First-principles data

K3BaSe2Br [P4/mmm, tetragonal]; GGA-PBEsol; theoretical direct gap E_g,dir 1.015 eV
Ge3Si2C [Imm2, orthorhombic], external pressure of 15 GPa; GFN1-xTB (tight binding) (remark: doubtful: the gap is so narrow that the bands may be crossed or inverted); theoretical direct gap E_g,dir 0.317 eV
Pb2SnTiO6 [P4mm, tetragonal]; GGA-PBEsol; theoretical direct gap E_g,dir 2.064 eV
P2Se5 [Fdd2, orthorhombic], (100)-plane biaxial strain: -2.4%; HSE06 hybrid DFT; theoretical direct gap E_g,dir 1.266 eV
Zn4Se3Te, sheet; HSE06 hybrid DFT; theoretical direct gap E_g,dir 2.753 eV
Li2H6SeSO10 [P1, triclinic]; PBE0@PBE; theoretical direct gap E_g,dir 6.969 eV
BiScO3 [Pnma], +3% uniaxial strain along [100]; HSE06 hybrid DFT; theoretical direct gap E_g,dir 3.933 eV
SiGe2N4 [P21/m, monoclinic], (001) biaxial strain, ε_∥ = +1.5%, ε_⊥ = 0; r2SCAN meta-GGA; theoretical direct gap E_g,dir 3.179 eV
Ca2PF [R-3m, rhombohedral]; HSE06@PBE; theoretical direct gap E_g,dir 1.813 eV
CdSO4 [Cmcm, orthorhombic]; DFT-LDA; theoretical direct gap E_g,dir 3.514 eV
HfSnS4 [P-3m1, trigonal], (0001) biaxial strain, ε_∥ = +1.6%, ε_⊥ = 0; GW (G₀W₀@PBE); theoretical direct gap E_g,dir 2.581 eV
Zn6Te5Se [P31m, trigonal]; HSE06@PBE; theoretical direct gap E_g,dir 1.942 eV
In3GaO6 [R3, rhombohedral]; r²SCAN+D3(BJ); theoretical direct gap E_g,dir 1.898 eV
Ba2TiSnO6 [P4/mmm], at 3 GPa; PBE0; theoretical direct gap E_g,dir 4.244 eV
ZrSiO4 [P63mc, hexagonal]; HSE06@PBE; theoretical direct gap E_g,dir 6.488 eV
alpha-NaOH, unrelaxed symmetry: Cmcm; PBEsol+D3 (remark: doubtful: it relaxed to a cell whose proportions differ from the given one's by over 8%); theoretical direct gap E_g,dir 3.175 eV